Computed values

## LiSr2Ga7 in P-4m2, (112) surface
RPBE results
remark: relaxed again to a volume 8% larger than its try's
adsorption energy of atomic hydrogen at the GGA-RPBE level: -0.32 eV

## RbCuTe2 in P4/nmm, (100) surface
r2SCAN+rVV10 results
γ_surf: 0.42 J/m^2

## Zr8C2O in C2/m, no. 12
r²SCAN results
theoretical density: 6.40 g/cm³
decomposition energy (negative if stable): 62 meV atom⁻¹
energy of cohesion: 6.68 eV/atom
electronic DOS g(E_F): 0.48 per eV per atom

## ordered CeSe0.5S0.5 in P4/mmm, no. 123, (110)-oriented surface
r²SCAN results
remark: on (110), next to Ce
H2 dissociation barrier relative to the adsorbed molecule at the r2SCAN level: 0.85 eV
r2SCAN H2(g) dissociative chemisorption barrier: 0.627 eV
E_ads(dissociated H2, adjacent fragments, r2SCAN): 0.14 eV
DFT-r2SCAN transition-state energy for bond cleavage in H2: 0.63 eV